DFT results

## Y3Pd3In2Sn in Amm2
DFT-r2SCAN results
elastic stiffness C11: 112 GPa
elastic stiffness C12: 83.8 GPa
elastic stiffness C13: 85.4 GPa
elastic stiffness C22: 155 GPa
elastic stiffness C23: 66.0 GPa
elastic stiffness C33: 150 GPa

## Nb2IrAu in P4/mmm
DFT-r2SCAN results
plasma frequency ωp: 6.12 eV
√⟨v_F²⟩: 6.02 ×10⁵ m/s
ρλ: 8.27 ×10⁻¹⁶ Ω m²
minimum unscreened plasma frequency: 4.29 eV
ωp,max: 6.85 eV
product of bulk resistivity and mean free path (ρ0λ) along the optimal axis: 6.61 ×10⁻¹⁶ Ω m²